Computed values

Calculations on O substituting for N (site 1 of 5) in Zr5HfCN5 [P3m1] (1 in 15) with GGA-PBEsol yield an a of 3.229 angstrom, a c of 15.79 angstrom, a ⟨d⟩ from the doped site to its 6 NNs of 2.349 angstrom and a per-atom volume change ΔV/V$_0$ of 0.071 %.